Formula; Space group; Theory; D(E) averaged from about 0.2 eV below to about 0.2 eV above EF [states/eV per atom]; Mean carrier speed at the Fermi energy [10⁵ m/s]
AuPdSn2; P-3m1; PW91; 0.367; 9.241